Calculated properties

H-modified Si(100) (10.2 H atoms/nm² added to the clean p(2×2) buckled-dimer surface), recoil ejection of H from the surface, outermost H atom with 1 H-Si bond to the surface, 3.694 eV recoil along the outward surface normal, 1.18 nm² cell, 0 K, single trajectory | r2SCAN molecular dynamics | ΔE_pot(t = 2.14 fs): 1.09 eV | ΔE_pot(t = 4.94 fs): 2.46 eV | ΔE_pot(t = 9.15 fs): 3.10 eV | ΔE_pot(t = 15.17 fs): 3.37 eV
initially bare monoclinic HfO2(-111), then modified (O replaced by S: 0.8 per nm²), recoil ejection of Hf from the surface, kick along the outward normal to the Hf atom, which has 5 Hf-O and 1 Hf-S bonds to the surface and lies 1.13 Å below the highest atom, 1.31 nm² cell at 0 K, one trajectory after a recoil of 17.93 eV | r2SCAN molecular dynamics | ΔE_pot(t = 129.43 fs): 12.49 eV | ΔE_pot(t = 170.8 fs): 14.17 eV | ΔE_pot(t = 231.33 fs): 14.47 eV | ΔE_pot(t = 284.56 fs): 14.30 eV
bare rutile GeO2(110), recoil ejection of Ge from the surface, individual trajectory of germanium recoiling perpendicularly outward from 1.09 Å below the slab's highest atom, initial kinetic energy 9.053 eV, 6 Ge–O bonds to the surface, 0 K, 1.07 nm² cell | r2SCAN molecular dynamics (remark: may be off, as the trajectory didn't conserve energy well) | ΔE_pot(t = 10.76 fs): 1.64 eV | ΔE_pot(t = 25.04 fs): 2.69 eV | ΔE_pot(t = 42.11 fs): 4.48 eV | ΔE_pot(t = 60.11 fs): 5.42 eV | ΔE_pot(t = 87.11 fs): 6.95 eV | ΔE_pot(t = 132.11 fs): 7.56 eV
initially bare Al(110), then modified (added O: 4.4 per nm²), recoil ejection of AlO from the surface, kick along the outward normal to the group AlO as a whole with ligands that it shared with its neighbours, which has 1 Al-Al, 3 Al-O and 1 O-Al bonds to the surface and whose Al lies 0.94 Å below the highest atom, 0.90 nm² cell at 0 K, one trajectory after a recoil of 11.85 eV | r2SCAN molecular dynamics | ΔE_pot(t = 108.25 fs): 8.40 eV | ΔE_pot(t = 178.38 fs): 9.01 eV | ΔE_pot(t = 206.05 fs): 7.02 eV | ΔE_pot(t = 235.59 fs): 7.39 eV | ΔE_pot(t = 259.22 fs): 8.60 eV
GaN(0001), with H on three in four of the top Ga atoms, recoil ejection of GaH from the surface, GaH launched as a whole with 9.915 eV along the outward normal, its Ga having 3 bonds to surface N and lying 1.55 Å below the outermost atom, 1.05 nm² surface cell, T = 0 K, single trajectory | r2SCAN molecular dynamics | ΔE_pot(t = 10.3 fs): 1.28 eV | ΔE_pot(t = 22.3 fs): 3.78 eV | ΔE_pot(t = 35.8 fs): 6.38 eV | ΔE_pot(t = 58.3 fs): 8.22 eV | ΔE_pot(t = 97.3 fs): 8.34 eV
rearranged form of bare β-Si3N4(0001), one impact of a neutral 35 eV Ar atom, incident along the normal, aimed at a point 0.1 Å from the highest atom, which is N, on a line that passes 0.10 Å from N at the top and 1.47 Å from Si 0.6 Å below the top, slab at 0 K, depths below the host's highest atom, negative above it | r2SCAN molecular dynamics (remark: one trajectory, not a mean) | ΔE_pot(t = 296.4 fs): 9.98 eV
clean Si0.5Ge0.5(100) p(2x2) slab with tilted dimers, recoil ejection of Ge from the surface, individual trajectory of germanium recoiling perpendicularly outward from 0.05 Å below the slab's highest atom, initial kinetic energy 8.459 eV, 3 Ge–Si bonds to the surface, 0 K, 1.22 nm² cell | r2SCAN molecular dynamics | ΔE_pot(t = 10.69 fs): 0.64 eV | ΔE_pot(t = 23.09 fs): 2.12 eV | ΔE_pot(t = 37.33 fs): 3.61 eV | ΔE_pot(t = 51.22 fs): 4.56 eV | ΔE_pot(t = 70.45 fs): 5.30 eV | ΔE_pot(t = 92.23 fs): 5.74 eV
uncovered Mo(110) substrate, one impact of a neutral 75 eV Ar atom, incident perpendicular to a 0 K slab, targeted 0.1 Å from the uppermost Mo atom, undeflected path passing 0.10 Å from a top Mo atom and 1.47 Å from one 2.1 Å below the top, depths positive below and negative above the uppermost host atom | r2SCAN molecular dynamics (remark: one trajectory, not a mean) | ΔE_pot(t = 0.7 fs): -0.03 eV | ΔE_pot(t = 4.1 fs): -0.03 eV | ΔE_pot(t = 7.5 fs): 0.09 eV | ΔE_pot(t = 10.9 fs): 1.21 eV | ΔE_pot(t = 14.5 fs): 14.31 eV | ΔE_pot(t = 17.8 fs): 54.20 eV
reconstructed amorphous Al2O3 with OH, recoil ejection of Al(OH) from the surface, Al(OH) launched as a whole with 17.14 eV along the outward normal, its Al having 3 bonds to surface O and lying 1.63 Å below the outermost atom, 1.11 nm² surface cell, T = 0 K, single trajectory | r2SCAN molecular dynamics (remark: a learned potential made the glass) | ΔE_pot(t = 6.26 fs): 1.80 eV | ΔE_pot(t = 12.77 fs): 4.40 eV | ΔE_pot(t = 19.71 fs): 6.76 eV | ΔE_pot(t = 28.73 fs): 8.77 eV | ΔE_pot(t = 40.56 fs): 9.61 eV | ΔE_pot(t = 58.51 fs): 10.12 eV
clean W(110) dosed with 14.2 F atoms per nm², one impact of a neutral 25 eV Ar atom, incident along the surface normal, path 1.68 Å from F at 1.6 Å above the top and 1.37 Å from F at 1.3 Å above the top, substrate at 0 K, depths relative to the highest host atom, positive downward | r2SCAN molecular dynamics (remark: one trajectory, not a mean) | ΔE_pot(t = 1.2 fs): -0.03 eV | ΔE_pot(t = 7.1 fs): 0.10 eV | ΔE_pot(t = 13 fs): 1.25 eV | ΔE_pot(t = 19.1 fs): 5.15 eV | ΔE_pot(t = 27.1 fs): 7.68 eV | ΔE_pot(t = 38.5 fs): 17.62 eV
reconstructed a-InGaZnO4 surface with OH, where Cl has displaced OH at 3.4 per square nanometre, recoil ejection of Zn from the surface, one trajectory following a 14.59 eV push of Zn directly away from the surface along its normal, 3 Zn-O and 1 Zn-Cl bonds holding it, 1.79 Å beneath the uppermost atom, 1.16 nm² cell at 0 K | r2SCAN molecular dynamics (remark: a learned potential made the glass) | ΔE_pot(t = 66.41 fs): 6.97 eV | ΔE_pot(t = 81.41 fs): 8.03 eV | ΔE_pot(t = 96.41 fs): 8.99 eV | ΔE_pot(t = 114.41 fs): 10.14 eV | ΔE_pot(t = 135.41 fs): 11.02 eV | ΔE_pot(t = 165.41 fs): 11.47 eV